- β-SiC, substitutional cobalt impurity at the silicon site (Co_{Si}), 3C polytype, charge -1, spin 2, about D2d symmetry, nucleus: Si with 4 C at 1.85 to 1.90 Å, 3.07 Å from the atom with the most spin, mean of 4 alike: HSE06 (remark: the isotropic part lacks core polarization) ²⁹Si isotropic hyperfine coupling constant -4.64 MHz, silicon-29 dipolar hyperfine coupling constant (A∥ − A_iso)/2 -0.71 MHz
- diamond cubic Si [Fd-3m], Se on Si's site next to Sn on Si's site, charge +1, spin 1/2, about C3v symmetry, nucleus: Si with 4 Si at 2.35 to 2.36 Å, 8.15 Å from the atom with the most spin, mean of 3 alike: HSE06 (remark: probably depends on the cell's size; the isotropic part lacks core polarization) ²⁹Si isotropic hyperfine coupling constant -9.17 MHz, silicon-29 dipolar hyperfine coupling constant (A∥ − A_iso)/2 -0.20 MHz
- β-Si3N4 [P6_3/m, No. 176], defect pair of a substitutional oxygen impurity at the nitrogen site and a silicon antisite on the nitrogen site (O_{N}–Si_{N}), charge -1, spin 1/2, on the N site with 3 Si at a mean 1.74 Å and the N site with 3 Si at a mean 1.74 Å, about C1 symmetry, nucleus: Si with 3 N at 1.75 to 1.76 Å and 1 Si at 2.19 Å, 2.86 Å from the atom with the most spin: DD-PBE0 on HSE06 geometries (remark: the isotropic part lacks core polarization) ²⁹Si isotropic hyperfine coupling constant -35.1 MHz, silicon-29 dipolar hyperfine coupling constant (A∥ − A_iso)/2 -2.81 MHz
- α-quartz SiO2 [P3_221, No. 154], defect pair of a substitutional germanium impurity at the silicon site and a substitutional sulfur impurity at the oxygen site (Ge_{Si}–S_{O}), charge -1, spin 1/2, about C1 symmetry, nucleus: Si with 4 O at 1.58 to 1.63 Å, 3.22 Å from the atom with the most spin: HSE06 (remark: a lower, rearranged state exists; the isotropic part lacks core polarization) ²⁹Si isotropic hyperfine coupling constant -16.4 MHz, silicon-29 dipolar hyperfine coupling constant (A∥ − A_iso)/2 -0.85 MHz
- HfSiO4 [I41/amd], Sb on Hf's site, charge -2, spin 1/2, about D2d symmetry, nucleus: Si with 4 O at 1.61 to 1.63 Å, 3.66 Å from the atom with the most spin, mean of 4 alike: r2SCAN on HSE06 geometries (remark: this charge is never the stable one; the isotropic part lacks core polarization) ²⁹Si isotropic hyperfine coupling constant 1.65 MHz, silicon-29 dipolar hyperfine coupling constant (A∥ − A_iso)/2 -0.21 MHz